Crystal & Space group & Functional & Remark & Enthalpy of mixing ΔH_mix from the P4̄3m end members AlIn₃As₄ and AlIn₃Sb₄ [meV/atom] \\
\hline
ordered Al₀.₂₅In₀.₇₅Sb₀.₅As₀.₅ & Cmm2 & rSCAN & doubtful: it includes the strain energy of another functional's geometry & 27.65 \\